Computed values

Formula & System & Method & Remark & non-dissociative adsorption energy (negative if bound) [eV] \\
\hline
bare Mo(110) slab & MoCl5 adsorbed on a full inhibitor layer of 1,2,4-triazole (bound by triazole → C2H3N3*; 2.6 per nm²), A = 1.54 nm² per cell & rev-vdW-DF2//r2SCAN+rVV10 & not checked against measurements & -2.11 \\
amorphous Al2O3 with 7.2 OH/nm² & MoO2Cl2 adsorbed on a full inhibitor layer of (diethylamino)trimethylsilane (bound by SiMe3(NEt2) + H* → SiC3H9* + C4H11N; 2.7 per nm²), A = 1.11 nm² per cell & r2SCAN+rVV10 & not checked against measurements; one patch of a glass that a learned potential made; the slab has a lower form & -0.60 \\
amorphous SiO2 with 4.1 OH/nm² & GeH4 adsorbed, A = 1.45 nm² per cell & r2SCAN+rVV10 & not checked against measurements; one patch of a glass that a learned potential made; the reference surface relaxed to a lower form; the slab has a lower form & -0.32 \\
amorphous HfO2 with 6.7 OH per nm² & dichlorobis(cyclopentadienyl)hafnium adsorbed on a full inhibitor layer of bis(dimethylamino)dimethylsilane (bound by SiMe2(NMe2)2 + H* → SiC4H12N* + C2H7N; 1.7 per nm²), less one molecule per cell,, 1.19 nm² cell & HSE06-D3(BJ)//r2SCAN+rVV10 & not checked against measurements; one patch of a glass that a learned potential made & -1.61 \\
NH2/NH-terminated amorphous Si3N4 (4.3 NH2/nm², 4.3 NH/nm²) & isopropoxodimethylaluminium adsorbed, A = 1.16 nm² per cell & ωB97M-V//r2SCAN+rVV10 & not checked against measurements; one patch of a glass that a learned potential made; the slab has a lower form & -2.00 \\
bare W(110) slab & Mo(CO)6 adsorbed on a full inhibitor layer of 1-hexyne (bound by BuCCH → C6H9* + ½ H2; 5.4 per nm²), less one molecule per cell,, A = 1.48 nm² per cell & r2SCAN+rVV10 & not checked against measurements; its electronic state is in doubt & -0.48 \\
bare Cu(111) slab & tetrakis(tert-butoxo)hafnium adsorbed on a full inhibitor layer of acetic acid (bound by AcOH → C2H3O2* + ½ H2; 6.7 per nm²), A = 1.48 nm² per cell & optB88-vdW//r2SCAN+rVV10 & not checked against measurements & -0.93 \\
bare (100) face of TiN & tricarbonyl(2,3-dimethylbutadiene)ruthenium adsorbed on a full inhibitor layer of aniline (bound by aniline → C6H6N* + ½ H2; 4.5 per nm²), A = 1.78 nm² per cell & r2SCAN+rVV10 & not checked against measurements; its electronic state is in doubt & -0.44 \\
hydroxylated ZrO2(-111) in the monoclinic phase, with 4.5 bridging OH/nm² & acetic acid adsorbed, A = 1.33 nm² per cell & r2SCAN+rVV10 & not checked against measurements; includes a rearrangement of the surface & -1.53 \\
bare Ru(0001) & (2,4-dimethylpentadienyl)(ethylcyclopentadienyl)ruthenium adsorbed on a full inhibitor layer of acetic acid (bound by AcOH → C2H3O2* + ½ H2; 7.6 per nm²), 1.57 nm² cell & rev-vdW-DF2//r2SCAN+rVV10 & not checked against measurements & -0.41 \\
bare Co(0001) slab & bis(ethylcyclopentadienyl)ruthenium adsorbed on a full inhibitor layer of 3-hexyne (bound by hexyne → C6H9* + ½ H2; 3.4 per nm²), less one molecule per cell,, A = 1.47 nm² per cell & rev-vdW-DF2//r2SCAN+rVV10 & not checked against measurements & -0.72 \\